## NiPS(100) surface (space group Pca2_1), 10.9 Å thick layer
HSE12s results
E_vac − E_F: 5.44 eV

## NbV2C2(11-20) surface (space group R-3m), 7.5 Å thick layer
PBEsol results
E_vac − E_F: 3.73 eV

## Ru2CuAl3(010) surface (space group Cmmm), 12.5 Å thick layer
r²SCAN results
E_vac − E_F: 4.81 eV

## WInO4(010) surface (space group Cmmm), 10.5 Å thick layer
HSE06 results
E_vac − E_F: 4.16 eV

## Hf2STe3 (space group C2/m), sheet, 2 layers
r2SCAN+SOC results
E_vac − E_F: 4.78 eV

## HfPtGe (space group Pnma), (001) surface, 19.1 Å film
r²SCAN results
E_vac − E_F: 4.22 eV

## Ni4Al(001) surface (space group Imma), 17.8 Å thick layer
r²SCAN results
E_vac − E_F: 4.28 eV

## Ti4Pd4Au3 (space group I4/mmm), (001) surface, 15.7 Å film
PBEsol results
E_vac − E_F: 4.97 eV